First-principles data

monoclinic MnCo3B4 [No. 6] by r2SCAN → ρ 7.30 g/cm^3, formation energy ΔEcp relative to the most competing phases 56 meV atom⁻¹, atomisation energy per atom 5.55 eV atom⁻¹, total density of states (TDOS) at EF 0.44 per eV per atom
orthorhombic Na2BeS2 [No. 72] by r2SCAN+rVV10 → ρ 2.19 g/cm^3, formation energy ΔEcp relative to the most competing phases -24 meV atom⁻¹, atomisation energy per atom 3.75 eV atom⁻¹
rhombohedral BiNi3O6 [No. 146] by r2SCAN+U+rVV10 → ρ 7.55 g/cm^3, formation energy ΔEcp relative to the most competing phases 37 meV atom⁻¹, total density of states (TDOS) at EF 0.20 per eV per atom
monoclinic YCoHfN3 [No. 12] by r2SCAN → ρ 8.98 g/cm^3, formation energy ΔEcp relative to the most competing phases 39 meV atom⁻¹, atomisation energy per atom 6.28 eV atom⁻¹, total density of states (TDOS) at EF 0.16 per eV per atom
Mo3N4 [P-31m] by r2SCAN → ρ 7.61 g/cm^3, atomisation energy per atom 5.69 eV atom⁻¹, total density of states (TDOS) at EF 0.22 per eV per atom
Sc4B3Bi [P3m1] by r2SCAN → ρ 5.27 g/cm^3, formation energy ΔEcp relative to the most competing phases 64 meV atom⁻¹, atomisation energy per atom 5.31 eV atom⁻¹, total density of states (TDOS) at EF 0.47 per eV per atom
Sr2ScO3Cl [P4/nmm] by r2SCAN+rVV10 → ρ 4.35 g/cm^3, formation energy ΔEcp relative to the most competing phases -26 meV atom⁻¹, atomisation energy per atom 5.96 eV atom⁻¹
orthorhombic BaCu3O4 [No. 65] by r2SCAN → ρ 5.45 g/cm^3, atomisation energy per atom 4.44 eV atom⁻¹
orthorhombic Sc2TiO5 [No. 36] by r2SCAN+U → ρ 3.62 g/cm^3
ZrSiSe4 [P21/c] by r2SCAN+rVV10 → ρ 4.61 g/cm^3, formation energy ΔEcp relative to the most competing phases 7 meV atom⁻¹, atomisation energy per atom 4.63 eV atom⁻¹
cubic Li3Hg3InSb4 [No. 215] by r2SCAN+rVV10 → ρ 6.98 g/cm^3, formation energy ΔEcp relative to the most competing phases 37 meV atom⁻¹, atomisation energy per atom 2.16 eV atom⁻¹, total density of states (TDOS) at EF 0.00 per eV per atom
monoclinic GeSb2Se5 [No. 11] by r2SCAN+rVV10 → ρ 5.51 g/cm^3, formation energy ΔEcp relative to the most competing phases 79 meV atom⁻¹, atomisation energy per atom 3.11 eV atom⁻¹, total density of states (TDOS) at EF 0.08 per eV per atom
YMgCuAs2 [P3m1] by r2SCAN+rVV10 → ρ 5.33 g/cm^3, formation energy ΔEcp relative to the most competing phases 22 meV atom⁻¹, atomisation energy per atom 4.26 eV atom⁻¹
trigonal Mg2O(CN2) [No. 164] by r2SCAN+rVV10 → ρ 2.89 g/cm^3, formation energy ΔEcp relative to the most competing phases 34 meV atom⁻¹, atomisation energy per atom 5.47 eV atom⁻¹
tetragonal BaZr4Si2 [No. 136] by r2SCAN → ρ 5.47 g/cm^3, formation energy ΔEcp relative to the most competing phases 389 meV atom⁻¹, atomisation energy per atom 5.20 eV atom⁻¹, total density of states (TDOS) at EF 0.69 per eV per atom
triclinic ordered Sn0.25Ge0.25Si0.5 [No. 2] by r2SCAN → ρ 4.22 g/cm^3, formation energy ΔEcp relative to the most competing phases 54 meV atom⁻¹, atomisation energy per atom 4.06 eV atom⁻¹, total density of states (TDOS) at EF 0.12 per eV per atom
hexagonal WMo4ReC6 [No. 189] by r2SCAN → ρ 11.13 g/cm^3, formation energy ΔEcp relative to the most competing phases -5 meV atom⁻¹, atomisation energy per atom 7.13 eV atom⁻¹, total density of states (TDOS) at EF 0.14 per eV per atom
tetragonal CuCoCr2Te6 [No. 115] by r2SCAN+rVV10 → ρ 6.73 g/cm^3, formation energy ΔEcp relative to the most competing phases 29 meV atom⁻¹, atomisation energy per atom 3.47 eV atom⁻¹, total density of states (TDOS) at EF 0.33 per eV per atom
HfTe2 [P63mc] by r2SCAN+rVV10 → ρ 7.66 g/cm^3, formation energy ΔEcp relative to the most competing phases 7 meV atom⁻¹, atomisation energy per atom 4.87 eV atom⁻¹, total density of states (TDOS) at EF 0.14 per eV per atom
cubic ZrOS [No. 198] by r2SCAN → ρ 4.94 g/cm^3, formation energy ΔEcp relative to the most competing phases -30 meV atom⁻¹, atomisation energy per atom 6.63 eV atom⁻¹; vs experimental value: density = 4.87 g/cm³ (cubic)
tetragonal Nb2Mn [No. 140] by r2SCAN → ρ 8.15 g/cm^3, formation energy ΔEcp relative to the most competing phases 136 meV atom⁻¹, atomisation energy per atom 5.25 eV atom⁻¹, total density of states (TDOS) at EF 1.07 per eV per atom
orthorhombic V3Al [No. 63] by r2SCAN+rVV10 → ρ 5.46 g/cm^3, atomisation energy per atom 4.77 eV atom⁻¹
monoclinic Fe4Ga2O9 [No. 12] by r2SCAN → ρ 5.15 g/cm^3, formation energy ΔEcp relative to the most competing phases 45 meV atom⁻¹, atomisation energy per atom 5.10 eV atom⁻¹
tetragonal LiGa2AsS2 [No. 119] by r2SCAN → ρ 3.78 g/cm^3, formation energy ΔEcp relative to the most competing phases 42 meV atom⁻¹, atomisation energy per atom 3.58 eV atom⁻¹
trigonal Ca2Sc2O5 [No. 164] by r2SCAN → ρ 3.76 g/cm^3, formation energy ΔEcp relative to the most competing phases 143 meV atom⁻¹, atomisation energy per atom 6.38 eV atom⁻¹
triclinic BPTeSe3 [No. 1] by r2SCAN+rVV10 → ρ 4.70 g/cm^3, formation energy ΔEcp relative to the most competing phases 44 meV atom⁻¹, atomisation energy per atom 3.54 eV atom⁻¹
monoclinic BaTe2O7 [No. 15] by r2SCAN → ρ 6.33 g/cm^3, formation energy ΔEcp relative to the most competing phases 7 meV atom⁻¹, atomisation energy per atom 4.19 eV atom⁻¹
AuTaSbS5 [P4/nmm] by r2SCAN+rVV10 → ρ 5.26 g/cm^3, formation energy ΔEcp relative to the most competing phases 310 meV atom⁻¹, atomisation energy per atom 4.07 eV atom⁻¹, total density of states (TDOS) at EF 0.33 per eV per atom
triclinic Zn4HfN4 [No. 1] by r2SCAN → ρ 7.71 g/cm^3, formation energy ΔEcp relative to the most competing phases 85 meV atom⁻¹, atomisation energy per atom 3.94 eV atom⁻¹
MgF2 [P-31m], no spin by r2SCAN+rVV10 → ρ 3.27 g/cm^3, atomisation energy per atom 5.03 eV atom⁻¹; vs experimental value: MgF2 (P42/mnm): cohesive energy = 4.91 eV per atom (heats of formation); MgF2 (sellaite, P42/mnm): density = 3.15 g/cm³ (given as specific gravity)
orthorhombic Tl5Si2 [No. 65] by r2SCAN → ρ 9.37 g/cm^3, formation energy ΔEcp relative to the most competing phases 36 meV atom⁻¹, atomisation energy per atom 2.79 eV atom⁻¹, total density of states (TDOS) at EF 0.35 per eV per atom
hexagonal BaMg3O4 [No. 194] by r2SCAN → ρ 4.86 g/cm^3, formation energy ΔEcp relative to the most competing phases 252 meV atom⁻¹, atomisation energy per atom 4.98 eV atom⁻¹